Calculations on Hf₃Ru₂Cu (P4/mmm) with HSE06 (remark: doubtful: it includes the strain energy of another functional's geometry) yield a formation energy per atom of -0.68 eV/atom.
Calculations on SnSi₅ (Imm2) (uniaxial strain ∥ [001]: -3%) with PBEsol yield an energy difference ΔE with respect to the unstrained lattice of 6.271 meV per atom and an axial stress under uniaxial loading (tensile positive) of -2.909 GPa.
With AM05, we obtain for ScInY₂N₄ (C2/m) an electron effective mass of 0.37 m₀.
With r2SCAN, we obtain for Ca3Li2Al (P4/mmm) a density of states N(E) averaged over approximately E_F ± 0.2 eV of 0.678 states/eV per atom, a Drude plasma energy ħω_p averaged over directions of 4.484 eV, an intraband plasma frequency ω_p (E ∥ ab) of 4.736 eV, an ω_p ∥ c of 3.934 eV, a bulk resistivity × MFP, directional mean of 15.36 10⁻¹⁶ Ω m² and a basal-plane resistivity scaling figure of merit (ρ_0λ) of 13.62 10⁻¹⁶ Ω m².